Computed values

Within SevenNet-l3i5 (machine-learned potential), Zr$_3$Rh$_2$PdIn$_3$ (No. 189) is found to have a formation energy of -0.65 eV per atom.
La3PtCu (C2/m) was studied in PBEsol, where its formation energy equals -0.46 eV per atom.